With DFT (PBEsol), we obtain for Os4Ni5 (space group #139) an elastic stiffness constant C33 of 483.8 GPa, an elastic stiffness constant C44 of 183.3 GPa, an isotropic Poisson ratio (VRH) of 0.297, a longitudinal wave velocity of the polycrystalline aggregate of 5.509 km/s, a polycrystalline transverse sound velocity of 2.962 km/s and a Debye characteristic temperature from elastic data of 429.2 K.
With DFT (PBEsol), we obtain for Ta4Mo (space group #166) an elastic stiffness constant C33 of 333.6 GPa, an elastic stiffness constant C44 of 78.60 GPa, an isotropic Poisson ratio (VRH) of 0.352, a longitudinal wave velocity of the polycrystalline aggregate of 4.467 km/s, a polycrystalline transverse sound velocity of 2.135 km/s and a Debye characteristic temperature from elastic data of 277.5 K.
With DFT (PBEsol), we obtain for Mg4LaIn3 (space group #123) an elastic stiffness constant C33 of 74.26 GPa, an elastic stiffness constant C44 of 28.91 GPa, an isotropic Poisson ratio (VRH) of 0.278, a longitudinal wave velocity of the polycrystalline aggregate of 4.108 km/s, a polycrystalline transverse sound velocity of 2.278 km/s and a Debye characteristic temperature from elastic data of 255.9 K.
With r2SCAN meta-GGA, we obtain for Cu2CoAl4 (space group #123) an elastic stiffness constant C33 of 215.8 GPa, an elastic stiffness constant C44 of 97.17 GPa, an isotropic Poisson ratio (VRH) of 0.265, a longitudinal wave velocity of the polycrystalline aggregate of 6.758 km/s, a polycrystalline transverse sound velocity of 3.823 km/s and a Debye characteristic temperature from elastic data of 530.6 K.
Calculations on YAgO2 (space group #194) with r2SCAN meta-GGA yield an elastic stiffness constant C33 of 268.9 GPa, an elastic stiffness constant C44 of 8.85 GPa and an isotropic Poisson ratio (VRH) of 0.380.
Calculations on NaMgSbI6 (space group #149) with r2SCAN meta-GGA yield an elastic stiffness constant C33 of 20.66 GPa, an elastic stiffness constant C44 of 5.49 GPa, an isotropic Poisson ratio (VRH) of 0.299, a longitudinal wave velocity of the polycrystalline aggregate of 2.413 km/s, a polycrystalline transverse sound velocity of 1.291 km/s and a Debye characteristic temperature from elastic data of 126.2 K.
With DFT (PBEsol), we obtain for Pd2AuSn (space group P4/mmm) an elastic stiffness constant C33 of 177.2 GPa, an elastic stiffness constant C44 of 23.12 GPa, an isotropic Poisson ratio (VRH) of 0.434, a longitudinal wave velocity of the polycrystalline aggregate of 3.793 km/s, a polycrystalline transverse sound velocity of 1.291 km/s and a Debye characteristic temperature from elastic data of 171.6 K.
With r2SCAN meta-GGA, we obtain for Fr2NiH4 (space group #139) an elastic stiffness constant C33 of 27.18 GPa, an elastic stiffness constant C44 of 5.66 GPa, an isotropic Poisson ratio (VRH) of 0.328, a longitudinal wave velocity of the polycrystalline aggregate of 2.000 km/s, a polycrystalline transverse sound velocity of 1.012 km/s and a Debye characteristic temperature from elastic data of 116.7 K.
Calculations on Hf2N2Se (space group #194) with BEEF-vdW yield an elastic stiffness constant C33 of 253.6 GPa, an elastic stiffness constant C44 of 74.71 GPa, an isotropic Poisson ratio (VRH) of 0.303, a longitudinal wave velocity of the polycrystalline aggregate of 4.986 km/s, a polycrystalline transverse sound velocity of 2.651 km/s and a Debye characteristic temperature from elastic data of 356.6 K.
Calculations on BaLa4Y4 (space group I4/mmm) (on the lattice of BaEu4Y4) with DFT (PBEsol) yield an elastic stiffness constant C33 of 46.29 GPa, an elastic stiffness constant C44 of 28.32 GPa, an isotropic Poisson ratio (VRH) of 0.227, a longitudinal wave velocity of the polycrystalline aggregate of 3.098 km/s, a polycrystalline transverse sound velocity of 1.842 km/s and a Debye characteristic temperature from elastic data of 186.2 K.
With r2SCAN meta-GGA, we obtain for SrGa2P2 (space group #194) an elastic stiffness constant C33 of 136.4 GPa, an elastic stiffness constant C44 of 50.53 GPa, an isotropic Poisson ratio (VRH) of 0.202, a longitudinal wave velocity of the polycrystalline aggregate of 5.606 km/s, a polycrystalline transverse sound velocity of 3.425 km/s and a Debye characteristic temperature from elastic data of 399.7 K.
Calculations on HfZrAl (space group #194) with BEEF-vdW yield an elastic stiffness constant C33 of 195.4 GPa, an elastic stiffness constant C44 of 61.85 GPa, an isotropic Poisson ratio (VRH) of 0.274, a longitudinal wave velocity of the polycrystalline aggregate of 4.829 km/s, a polycrystalline transverse sound velocity of 2.693 km/s and a Debye characteristic temperature from elastic data of 327.3 K.
Calculations on SrNiSeO6 (space group #149) (lattice fixed to that of SrNiTeO6) with r2SCAN meta-GGA yield an elastic stiffness constant C33 of 115.5 GPa, an elastic stiffness constant C44 of 38.75 GPa, an isotropic Poisson ratio (VRH) of 0.238, a longitudinal wave velocity of the polycrystalline aggregate of 5.868 km/s, a polycrystalline transverse sound velocity of 3.440 km/s and a Debye characteristic temperature from elastic data of 480.2 K.
Calculations on alpha-AgGaO2 (space group R-3m) with DFT (PBEsol) yield an elastic stiffness constant C33 of 438.4 GPa, an elastic stiffness constant C44 of 16.31 GPa and an isotropic Poisson ratio (VRH) of 0.357.
Calculations on Ru2NiGeSi2 (space group #123) with DFT (PBEsol) yield an elastic stiffness constant C33 of 398.3 GPa, an elastic stiffness constant C44 of 77.92 GPa, an isotropic Poisson ratio (VRH) of 0.340, a longitudinal wave velocity of the polycrystalline aggregate of 6.301 km/s, a polycrystalline transverse sound velocity of 3.106 km/s and a Debye characteristic temperature from elastic data of 449.7 K.
With r2SCAN meta-GGA, we obtain for Pd4Co4Si3Ge (space group #107) an elastic stiffness constant C33 of 317.1 GPa, an elastic stiffness constant C44 of 61.05 GPa, an isotropic Poisson ratio (VRH) of 0.350, a longitudinal wave velocity of the polycrystalline aggregate of 5.657 km/s, a polycrystalline transverse sound velocity of 2.720 km/s and a Debye characteristic temperature from elastic data of 389.7 K.